{"formula": "amorphous HfO2 with 6.7 OH per nm²", "case": "(cyclopentadienyl)tris(dimethylamido)hafnium adsorbed on a full inhibitor layer of acetic acid (bound by AcOH + OH* → C2H3O2* + H2O; 6.7 per nm²), less one molecule per cell,, 1.19 nm² cell, gas at 10 Pa", "xc": "transition-state theory on optB88-vdW//r²SCAN+rVV10", "remark": "not checked against measurements; a better pose may have been missed; one patch of a glass that a learned potential made; with estimated vibrations", "log10 of the equilibrium fractional coverage by the intact molecule at 250 °C, ignoring reactions": -6.4}
{"formula": "splitting of the silicon model compound Si(SiH₃)F₂-SiH₃ at the Si-Si bond by HCl in water", "case": "with 3 extra water molecules treated explicitly, 1 mol L⁻¹ preassembled etchant, via an associative pathway", "xc": "LC-ωPBE-D3(BJ)/SMD//B3LYP-D4", "remark": "this method missed its lab check", "effective activation Gibbs energy at 25 °C (maximum rise above the lowest preceding minimum, reactants included) [kJ/mol]": 125.2, "lg(k/s⁻¹) per bond from Eyring theory at 25 °C and c(preassociated etchant) = 1 mol/L": -9.1}
{"formula": "interstitial oxygen at an asymmetric grain boundary in bcc molybdenum (Σ23, 40.5°, (5 1̄4 3)∥(5̄ 1̄3 6))", "case": "site no. 27 of 86 in order of increasing energy from a machine-learning potential, 0.66 solutes per nm²", "xc": "r²SCAN + Landauer transport", "remark": "this method missed its lab check on pure metals' clean boundaries", "ΔγGB (specific resistance change from the clean GB) [fΩ m²]": 0.038, "specific resistance (resistance × area) [fΩ m²]": 0.965, "average probability that an electron coming from the (5 1̄4 3) grain is reflected [%]": 54.4, "average probability that an electron coming from the (5̄ 1̄3 6) grain is reflected [%]": 53.7, "Landauer conductance divided by cross-sectional area [×10¹⁵ S/m²]": 0.5598}
{"formula": "interstitial O at the metastable form of the coincidence interface of Si-terminated NiSi2(111) with O-terminated α-quartz SiO2(0001)", "case": "solute coverage 1 atom per 0.88 nm², 7:4 coincidence cell, 19.1° rotation, SiO₂ strained 2.4% and 2.4%", "xc": "DFT-r2SCAN", "remark": "not checked against measurements; an idealized interface, with no sites tried inside the SiO2; the partner has distorted; the clean interface may be only metastable", "interstitial segregation energy from bulk NiSi₂ at the lowest-energy segregation site (negative if exothermic) [eV]": -3.38}
{"formula": "conversion of adsorbed N(CH₃)₂ and adsorbed N₂H₄ into adsorbed HN(CH₃)₂ and adsorbed NH₂NH on Hf/N-terminated HfN(100)", "xc": "RPBE//rev-vdW-DF2", "remark": "the program warned about an electronic state; a lower minimum lies just before the saddle; the top lies below the separated reactants or products", "activation energy relative to the separately adsorbed reactants [eV]": -0.13}
{"formula": "gas-phase silylation CoCp(CO)2 + SiH4 → Co(SiH3)(CO)2 + CpH", "xc": "ωB97M-V//ωB97X-D3(BJ)", "remark": "not checked against measurements; a ground state's spin is unsure", "enthalpy of reaction at 298 K [kJ/mol]": 174.1, "free enthalpy of reaction ΔrG at 100 °C and 1 bar [kJ/mol]": 146.7, "free enthalpy of reaction ΔrG at 200 °C and 1 bar [kJ/mol]": 139.6, "free enthalpy of reaction ΔrG at 300 °C and 1 bar [kJ/mol]": 132.6, "free enthalpy of reaction ΔrG at 400 °C and 1 bar [kJ/mol]": 125.5}
{"formula": "O⁻ + SnCl₂⁺ ion-pair channel of gas-phase SnOCl₂ under electron impact", "xc": "B2GP-PLYP-D3(BJ)//ωB97X-D3(BJ)", "remark": "not checked against measurements", "thermochemical threshold Eth(0 K) [eV]": 10.86}
{"formula": "Ga₂O₃ with an amorphous structure", "case": "Ga atom (bonded to 5 O; 3.09 Å from the defect) at interstitial H (charge -1; as H on metal; nearest metals Ga at 1.6 Å, Ga at 2.3 Å, Ga at 2.6 Å, Ga at 2.7 Å and Ga at 3.1 Å)", "xc": "DFT-r2SCAN", "remark": "not checked against measurements; a learned potential made the glass; usually not the lowest form at this charge; includes a lasting rearrangement of the glass; without the cell's charged background, about 0.2 eV higher per unit of positive charge; with the core hole its sign may differ", "Ga 1s binding energy shift in the initial-state approximation, relative to the Ga mean in the pristine film [eV]": 0.38, "defect-induced initial-state shift in the Ga 1s binding energy of the same atom [eV]": -0.15}